First-principles data

- interstitial H near the interface of SiO2 on Ge(001), 4.2 Å into the Ge from interface 2, bonded to 2 Ge at charge +1, bonded to 1 Ge at charge -1: TASK (remark: one site in one model; its depth differs with its charge; the same calculation in HSE06 missed its lab check) disproportionation energy U_eff for 2 D^q → D^(q+1) + D^(q−1), q = 0 0.03 eV
- indium aluminum phosphide (InAlP$_2$) [P$\bar{4}$m2], copper-for-aluminum substitution: r2SCAN with HSE06 band edges (remark: this method missed its lab check on levels) ZPL position for hole capture by a center of charge -2 1.14 eV, reorganisation energy λ for hole capture by a centre of charge -2 0.14 eV, ⟨ħω⟩ (h⁺ capture, initial q = -2) 28 meV, lower bound on the Huang–Rhys factor S for hole capture in charge state -2 5.1, classical activation barrier to radiationless hole capture at a centre of charge -2 1.75 eV, spectral width of the emission at room temperature (h⁺ capture, initial q = -2) 0.21 eV
- Si substituting for C close to the interface between SiO$_2$ and 4H-SiC(1$\bar{1}$00), 1.0 Å into the 4H-SiC from interface 2, at a site bonded to 4 Si, Fermi level at the VBM of 4H-SiC, against Si and graphite: r2SCAN (remark: one site in one model; not checked against measurements) formation energy, charge state +1 3.75 eV, formation energy, charge state 0 3.94 eV
- the reaction SiCl4* → SiCl3* + Cl* on Si-terminated CoSi2(111) precovered with 1.3 iPr-amd per nm², 1.49 nm² cell, iPr-amd: N,N'-diisopropylacetamidinate: harmonic transition-state theory on r2SCAN+rVV10//rev-vdW-DF2 (remark: the same calculation in rev-vdW-DF2 missed its lab check on clean surfaces' barriers; the saddle is mainly another motion than the bond's breaking; may be too fast, as any rise to the separated fragments isn't counted) log10 of the rate constant of the forward reaction in s⁻¹ at 200 °C 1.7, log10 of the rate constant of the forward reaction in s⁻¹ at 300 °C 3.6, log10 of the rate constant of the forward reaction in s⁻¹ at 400 °C 4.9, log10 of the reactive sticking coefficient at 300 °C, neglecting site blocking by the layer -8.5
- near-interfacial O vacancy in the am-Al$_2$O$_3$/ZnO(11$\bar{2}$0) heterostructure, 3.8 Å into the ZnO from interface 1, at a site bonded to 4 Zn: TASK (remark: one site in one model; the same calculation in HSE06 missed its lab check) E$_t$ − E$_v$ (+2/0), ZnO 0.63 eV
- aqueous-phase hydrolysis of the Ge-Si linkage by water in the GeH$_2$(SiH$_3$)-SiH$_3$ cluster representing SiGe, 2 further explicit waters, in pure water, direct path with no adduct: B3LYP-D4/C-PCM (remark: this method missed its lab check; ωB97M-V's barriers for Ge and SiGe are far above those from measured etch rates) ΔG(lower → upper point) at T = 25 °C using the barrier-determining pair from ωB97M-V 215.8 kJ mol⁻¹
- reaction CoCp(CO)2* → Co(CO)2* + (Cp)* on Co/Si-terminated CoSi(100) precovered with 5.1 I per nm², 1.56 nm² cell: RPBE//rev-vdW-DF2 (remark: DFT didn't follow the whole path) E$_{TS}$ − E(gas-phase reactant) 3.50 eV
- hydroxylated m-HfO$_2$($\bar{1}$11) surface (OH coverage: 2.3 nm⁻² terminal, 2.3 nm⁻² bridging), band of the skeletal bend at Mo bonded to Cl and four O (mixed with the skeletal bend at Hf bonded to seven O; one mode per cell) at the reacting site after the step O-H* + MoO2Cl2 → O-MoO2Cl* + HCl, 1.3 nm² cell: r2SCAN+rVV10 (remark: the product may have lower forms; less sure, as it couples to atoms that were held) relative contribution of the named vibration to the band 55 %
- the aqueous cleavage of the Ga-N bond of Ga(NH2)2(NH3)-NHGa(NH2)2(NH3) (a cluster model of GaN) by F⁻, 3 further explicit waters, etchant at 1 mol/L, a path on which the metal first binds the new group: PBE0-D3(BJ)/SMD//B3LYP-D4 (remark: this method missed its lab check; includes the metal's uptake of water; the metal may hold too few waters; forms with a further bridge, which can be much lower, were left out) G(reactant complex) − G(separated reactants) at 25 °C -33.0 kJ mol⁻¹, G$_{rel}$ of the 1st TS (forming Ga–F bond, 25 °C, zero at separated reactants) 17.7 kJ mol⁻¹, relative Gibbs energy ΔG of the intermediate (bond uncleaved, incoming non-water group bound to the metal, 25 °C, separated reactants as zero) 3.2 kJ mol⁻¹, G$_{rel}$(TS2) at 25 °C (Ga–N bond rupture, isolated reactants = 0) 27.1 kJ mol⁻¹, Gibbs free energy change from the separated reactants to the product complex at 25 °C -10.0 kJ mol⁻¹
- a 3-atom Sn cluster on α-cristobalite SiO2(101) with 2.4 OSiMe3 and 2.4 OH per nm², unreacted with the surface: rev-vdW-DF2 (remark: the same calculation in r2SCAN+rVV10 missed its lab check; may include a change of the surface itself; an atom lies within the surface; the flat form isn't level) total energy difference, heaped or upright configuration minus flat-lying configuration -0.11 eV
- unsupported 6-cation-layer slab model of the rutile (P42/mnm) TiO$_2$ (110) surface, 2×1 cell, bare, doped with 2 In for Ti and 1 O vacancy per 38 Å² cell, dopants in the middle layers: one-shot HSE06 on r2SCAN+rVV10 orbitals and geometries (remark: not checked against measurements; one-shot gaps come out too wide in this compound; the k-mesh can miss a band edge) E$_{vac}$ − E$_{CBM}$ at the surface with the higher vacuum level 4.62 eV, electron affinity of the surface with the lower vacuum level 4.38 eV, calculated E$_{gap}$ (counting any surface states) 3.8 eV
- amorphous In-Zn oxide (In:Zn = 1:1), O atom (bonded to 2 In and 2 Zn at 1.98 to 2.27 Å), defect-free, quenched sample 5: LAK on r2SCAN geometries (remark: such values missed their lab check; a learned potential made the glass) ¹⁷O QCC (C_Q) -1.82 MHz
- formation of N$_2$* and O* from N$_2$O* on the Ru(0001) slab with Cp preadsorbed at a surface density of 1.9 nm⁻², 1.59 nm² cell: optB88-vdW//rev-vdW-DF2 (remark: the same calculation in rev-vdW-DF2 missed its lab check on clean surfaces' barriers; the clean surface's value is doubtful; the clean surface's cell may differ in width) transition-state energy relative to that on the clean surface, both referenced to the gas phase -0.21 eV
- low-density amorphous InGaZnO$_4$ (4.75 g/cm³), O atom (bonded to 2 In and 2 Zn; 3.38 Å from the defect) at an O vacancy (charge +2; the missing O was bonded to 3 In and 1 Ga; nearest metals In at 2.0 Å, In at 2.2 Å, Ga at 2.4 Å, In at 2.8 Å and Zn at 3.6 Å): r2SCAN (remark: such values missed their lab check; a learned potential made the glass; includes a lasting rearrangement of the glass) ¹⁷O QCC (C_Q) 3.62 MHz, EFG asymmetry parameter η 0.11
- gaseous Zn((CH3)3CNH)Cl: ωB97X-D3(BJ) μ$_{tot}$ 2.71 D
- monoclinic (P21/c) HfO$_2$ with Sc on 6.25% of cation sites and H on 3.12% of anion sites, stress-free, one quasi-random Hf30Sc2O62H2 cell: r2SCAN (remark: not checked against measurements) one third of the trace of the optical dielectric tensor 4.55